Computed values

Within HSE06-D3//r2SCAN+rVV10, GaMe3 adsorbed on amorphous SiO2 with 4.1 F per nm² (molecularly adsorbed at 0.69 per nm²) (remark: not checked against measurements; one small patch, and a learned potential made the glass; the surface is metastable, as it has a lower form) is found to have an adsorption energy (negative if bound) of -0.62 eV.